First-principles data

ThCr2Si2-type TlCo₂S₂ was studied in r2SCAN meta-GGA, where its ρ equals 6.81 g cm⁻³, its energy above the convex hull of competing phases equals 54 meV per atom, its E_coh per atom equals 3.87 eV per atom and its total density of states (TDOS) at EF equals 0.39 per eV per atom.
Ta3Te4 in P63/m was studied in r²SCAN+rVV10, where its ρ equals 9.73 g cm⁻³, its energy above the convex hull of competing phases equals 54 meV per atom, its E_coh per atom equals 5.35 eV per atom and its total density of states (TDOS) at EF equals 0.41 per eV per atom.